Computed values

[HSE06 hybrid DFT] CoAg (space group R-3m), external pressure of 6 GPa: computed band-gap energy = 0.00 eV
[r2SCAN+D3(BJ)] C7Cl9N (space group Fdd2): cell volume per atom = 20.6 Å3/atom